DFT results

* ordered TiFeRhGa0.5Al0.5 [P-4m2]: r2SCAN slope of Eg versus pressure 1.4 meV/GPa, calculated ∂Eg/∂(ln V) -0.31 eV, calculated volume deformation potential of the minimum direct band gap -0.29 eV, modulus of hydrostatic compression 214 GPa
* C6H4BrHgNO2 [C2/c]: r2SCAN+rVV10 heat of formation -0.28 eV atom⁻¹